Computed values

## Mn2TeSe2 in Immm
DFT-r2SCAN results
average atomic basin volume of manganese from Bader analysis: 11.8 Å³
average atomic basin volume of tellurium from Bader analysis: 37.1 Å³
average atomic basin volume of selenium from Bader analysis: 28.7 Å³

## LiZn4P3 in R-3m
DFT-r2SCAN results
average atomic basin volume of lithium from Bader analysis: 3.9 Å³
average atomic basin volume of zinc from Bader analysis: 14.3 Å³
average atomic basin volume of phosphorus from Bader analysis: 26.0 Å³

## Zr3IrPd2 in Cmmm
DFT-r2SCAN results
average atomic basin volume of zirconium from Bader analysis: 14.0 Å³
average atomic basin volume of iridium from Bader analysis: 25.0 Å³
average atomic basin volume of palladium from Bader analysis: 21.6 Å³

## CrTaNbO6 in P4_2nm
r2SCAN+U results
average atomic basin volume of chromium from Bader analysis: 7.8 Å³
average atomic basin volume of tantalum from Bader analysis: 9.2 Å³
average atomic basin volume of niobium from Bader analysis: 10.0 Å³
average atomic basin volume of oxygen from Bader analysis: 12.3 Å³